{"compound": "amorphous Ga-Zn-O with Ga:Zn = 1:5", "system": "Zn atom (bonded to 4 O; 2.51 Å from the defect) at interstitial H (charge -1; as H on metal; nearest metals Zn at 1.7 Å, Zn at 2.0 Å, Zn at 2.4 Å, Zn at 2.5 Å and Zn at 2.9 Å)", "method": "DFT (r2SCAN)", "remark": "not checked against measurements; a learned potential made the glass; usually not the lowest form at this charge; without the cell's charged background, about 0.2 eV higher per unit of positive charge; with the core hole its sign may differ", "initial-state zinc 1s core-electron binding energy minus its mean value in the film without defects [eV]": 0.47, "Zn 1s binding energy shift in the initial-state approximation, relative to the same atom without the defect [eV]": 0.11}